At the r²SCAN level, interstitial hydrogen in amorphous indium gallium oxide (In:Ga = 1:5) (charge state -1, H bonded to two Ga atoms (1.64 and 1.79 Å), closest O 2.40 Å away from H) (remark: a learned potential made the glass; this method's wavenumbers just missed their lab check) shows a highest harmonic wavenumber of H of 1698 cm^-1 and a Bader net charge on hydrogen of -0.47 e.
At the HSE level, the vacancy–vacancy complex (VO–VTi) in tetragonal TiSrO₃ (I4/mcm) (charge -1, spin 1/2, on the O site with 4 Sr and 2 Ti at a mean 2.49 Å, about C1 symmetry, nucleus: O with 2 Ti at 1.89 to 2.05 Å and 2 Sr at 2.73 Å, 5.04 Å from the atom with the most spin) (remark: this charge is never the stable one; some of the distortion may be the host's own) shows an isotropic ¹⁷O hyperfine constant A_iso of -3.30 MHz, a ¹⁷O anisotropic hfi parameter (A∥ − a)/2 of -2.99 MHz, an eQV_zz/h at the ¹⁷O nucleus of -1.17 MHz, a quadrupolar asymmetry parameter ηQ of 0.55, a N↑ − N↓ in the atom's Voronoi cell of 0.017 electrons and a s-projected spin magnetization within the atom's PAW sphere of 0.001 electrons.
At the RPBE on rescaled r2SCAN geometries level, an extra O atom in amorphous Ti35Si22N43 (in one cell, at the highest saddle of the easiest endless path, with nearby atoms Si 1.70, Ti 1.98, Ti 2.09 Å away, without zero-point energy) (remark: not checked against measurements; for H in metallic glasses such barriers are mostly above the measured ones; a learned potential made the glass) shows an activation energy for permeation per atom relative to triplet O₂ gas of -1.87 eV.
At the r2SCAN on r2SCAN+rVV10 geometries level, an Al atom (bonded to 3 F, and to Cu of the surface) of intact adsorbed AlF3 on uncovered (111) face of copper (surface coverage 1.14 nm⁻²) shows an Al Bader charge (ground state) of 2.41 e, an atoms-in-molecules (AIM) charge on Al with the core vacancy present and its charge counted of 2.21 e and an increase in the adsorbate's Bader electron population with the core hole (an overestimate of the charge transfer) of 1.10.